compound	space group	method	result
Lu2ZnO4	C2/m	r2SCAN	mean Bader basin volume (Lu) 11.8 Å³; mean Bader basin volume (Zn) 13.2 Å³; mean Bader basin volume (O) 14.0 Å³
Cs6Au3BrCl2	C2/m	r²SCAN+rVV10	mean Bader basin volume (Cs) 40.1 Å³; mean Bader basin volume (Au) 50.7 Å³; mean Bader basin volume (Br) 47.0 Å³; mean Bader basin volume (Cl) 40.2 Å³
Ti3MnGa2C2	P3m1	r2SCAN	mean Bader basin volume (Ti) 9.6 Å³; mean Bader basin volume (Mn) 10.3 Å³; mean Bader basin volume (Ga) 20.5 Å³; mean Bader basin volume (C) 12.0 Å³
Ag3BiF6	P21/c	r2SCAN	mean Bader basin volume (Ag) 19.2 Å³; mean Bader basin volume (Bi) 17.0 Å³; mean Bader basin volume (F) 14.1 Å³
NaLi2VS4	I-42m	r2SCAN	mean Bader basin volume (Na) 10.6 Å³; mean Bader basin volume (Li) 3.8 Å³; mean Bader basin volume (V) 9.7 Å³; mean Bader basin volume (S) 36.7 Å³
Sc5Ni4Au	P4/mmm	r2SCAN	mean Bader basin volume (Sc) 10.9 Å³; mean Bader basin volume (Ni) 20.7 Å³; mean Bader basin volume (Au) 26.1 Å³
K3La3HfTe8	R-3m	r²SCAN+rVV10	mean Bader basin volume (K) 22.8 Å³; mean Bader basin volume (La) 23.8 Å³; mean Bader basin volume (Hf) 15.6 Å³; mean Bader basin volume (Te) 51.7 Å³
ZnC4N2S4O8F12	P2_1/c	r²SCAN+rVV10	mean Bader basin volume (Zn) 8.5 Å³; mean Bader basin volume (C) 3.1 Å³; mean Bader basin volume (N) 16.0 Å³; mean Bader basin volume (S) 5.2 Å³; mean Bader basin volume (O) 16.3 Å³; mean Bader basin volume (F) 14.6 Å³
MgGa6	P4/nbm	r2SCAN	mean Bader basin volume (Mg) 7.8 Å³; mean Bader basin volume (Ga) 20.5 Å³
Rb2Pa2NpSe6	C2/m	r²SCAN+rVV10	mean Bader basin volume (Rb) 29.5 Å³; mean Bader basin volume (Pa) 22.5 Å³; mean Bader basin volume (Np) 22.4 Å³; mean Bader basin volume (Se) 38.8 Å³
NiCu4Al5	C2/m	r2SCAN	mean Bader basin volume (Ni) 19.7 Å³; mean Bader basin volume (Cu) 18.0 Å³; mean Bader basin volume (Al) 8.5 Å³
CaCo2Ge2	I4/mmm	r2SCAN	mean Bader basin volume (Ca) 13.0 Å³; mean Bader basin volume (Co) 14.1 Å³; mean Bader basin volume (Ge) 19.4 Å³
RaSrPdF6	Aea2	r2SCAN	mean Bader basin volume (Ra) 27.3 Å³; mean Bader basin volume (Sr) 17.2 Å³; mean Bader basin volume (Pd) 18.4 Å³; mean Bader basin volume (F) 15.5 Å³
KVOF4	P2_1/c	r2SCAN	mean Bader basin volume (K) 19.6 Å³; mean Bader basin volume (V) 6.3 Å³; mean Bader basin volume (O) 17.3 Å³; mean Bader basin volume (F) 14.4 Å³
Cu3MgCr4O12	Im-3	r²SCAN+U	mean Bader basin volume (Cu) 8.7 Å³; mean Bader basin volume (Mg) 5.6 Å³; mean Bader basin volume (Cr) 6.9 Å³; mean Bader basin volume (O) 10.6 Å³
Sr2HgBr6	P2_1/c	r²SCAN+rVV10	mean Bader basin volume (Sr) 19.4 Å³; mean Bader basin volume (Hg) 20.6 Å³; mean Bader basin volume (Br) 35.6 Å³
LiZrNiGa	F-43m	r2SCAN	mean Bader basin volume (Li) 3.0 Å³; mean Bader basin volume (Zr) 15.2 Å³; mean Bader basin volume (Ni) 18.2 Å³; mean Bader basin volume (Ga) 19.6 Å³
C19H15BINO2	P-1	r²SCAN+rVV10	mean Bader basin volume (C) 11.0 Å³; mean Bader basin volume (H) 6.1 Å³; mean Bader basin volume (B) 2.0 Å³; mean Bader basin volume (O) 18.5 Å³; mean Bader basin volume (N) 14.1 Å³; mean Bader basin volume (I) 46.8 Å³
MnRhIr3	Cm	r2SCAN	mean Bader basin volume (Mn) 9.6 Å³; mean Bader basin volume (Rh) 13.6 Å³; mean Bader basin volume (Ir) 15.5 Å³
Sc3Rh2PdSn3	P-62m	r2SCAN	mean Bader basin volume (Sc) 11.2 Å³; mean Bader basin volume (Rh) 24.0 Å³; mean Bader basin volume (Pd) 20.3 Å³; mean Bader basin volume (Sn) 22.5 Å³
Ac2HgF8	C2/m	r2SCAN	mean Bader basin volume (Hg) 17.5 Å³; mean Bader basin volume (Ac) 19.8 Å³; mean Bader basin volume (F) 12.9 Å³
SrAg5Ga7	Imm2	r2SCAN	mean Bader basin volume (Sr) 18.9 Å³; mean Bader basin volume (Ag) 19.1 Å³; mean Bader basin volume (Ga) 18.2 Å³
Ba(SH)2	P-3m1	r²SCAN+rVV10	mean Bader basin volume (Ba) 29.2 Å³; mean Bader basin volume (H) 8.1 Å³; mean Bader basin volume (S) 37.5 Å³
Li4Sn3O8	R-3m	r2SCAN	mean Bader basin volume (Li) 3.3 Å³; mean Bader basin volume (Sn) 9.9 Å³; mean Bader basin volume (O) 15.9 Å³
Tl2SeBr6	I4/m	r²SCAN+rVV10	mean Bader basin volume (Tl) 31.1 Å³; mean Bader basin volume (Se) 15.5 Å³; mean Bader basin volume (Br) 32.5 Å³
La2PdCu5	Cmcm	r2SCAN	mean Bader basin volume (La) 21.6 Å³; mean Bader basin volume (Pd) 25.3 Å³; mean Bader basin volume (Cu) 15.8 Å³
NiTcF6	R-3	r²SCAN+U	mean Bader basin volume (Ni) 8.7 Å³; mean Bader basin volume (Tc) 10.4 Å³; mean Bader basin volume (F) 13.7 Å³
CeRhIrGe2	P4/nmm	r2SCAN	mean Bader basin volume (Ce) 19.7 Å³; mean Bader basin volume (Rh) 19.3 Å³; mean Bader basin volume (Ir) 22.5 Å³; mean Bader basin volume (Ge) 14.9 Å³
C14H14Br2NbO4	C2/c	r²SCAN+rVV10	mean Bader basin volume (Nb) 13.0 Å³; mean Bader basin volume (H) 5.9 Å³; mean Bader basin volume (C) 9.1 Å³; mean Bader basin volume (O) 15.5 Å³; mean Bader basin volume (Br) 39.9 Å³
ScMg5	P4/mmm	r2SCAN	mean Bader basin volume (Sc) 19.7 Å³; mean Bader basin volume (Mg) 23.4 Å³
BaAg2SnTe4	I222	r²SCAN+rVV10	mean Bader basin volume (Ag) 24.2 Å³; mean Bader basin volume (Ba) 29.2 Å³; mean Bader basin volume (Sn) 23.7 Å³; mean Bader basin volume (Te) 41.4 Å³
Ba2Pd6GeB	R-3m	r2SCAN	mean Bader basin volume (Ba) 24.1 Å³; mean Bader basin volume (Pd) 20.1 Å³; mean Bader basin volume (Ge) 18.4 Å³; mean Bader basin volume (B) 7.4 Å³